[RPBE on r2SCAN geometries] free-standing single-layer hexagonal BN, one impact of a neutral 25 eV Kr atom, incident along the normal, on a line that passes 0.71 Å from B at the top and 0.73 Å from N at the top, slab at 0 K, at the moment of the greatest force on the projectile (remark: not checked against measurements; one trajectory, not a mean): PE vs. resting slab + distant projectile = 9.34 eV
[PBEsol on r2SCAN geometries] Si(100)-(2×1):Cl with one Cl per dimer Si atom, one impact of a neutral 75 eV Ar atom, along the surface normal, aimed 0.1 Å off the outermost atom (Cl), line of flight 0.10 Å from Cl located 1.9 Å above the top and 0.67 Å from Si at the top, substrate at 0 K, at maximum projectile force (remark: not checked against measurements; one trajectory, not a mean): PE vs. resting slab + distant projectile = 37.38 eV
[r2SCAN] a-SiO2 with F (reconstructed), one impact of a neutral 50 eV Ar atom, incident at 30° from the normal, on a line that passes 1.22 Å from F at the top and 0.88 Å from O 3.1 Å below the top, slab at 0 K, at the moment of the greatest force on the projectile (remark: not checked against measurements; one trajectory, not a mean; a learned potential made the glass): PE vs. resting slab + distant projectile = 21.48 eV
[r2SCAN+rVV10 on r2SCAN geometries] (100) face of TiN with no adsorbed species, one impact of a neutral 15 eV Ar atom, incident along the normal, aimed at a point 0.1 Å from the highest Ti atom, on a line that passes 0.10 Å from Ti 0.2 Å below the top and 0.10 Å from N 2.2 Å below the top, slab at 0 K, at the moment of the greatest force on the projectile (remark: not checked against measurements; one trajectory, not a mean): PE vs. resting slab + distant projectile = 9.66 eV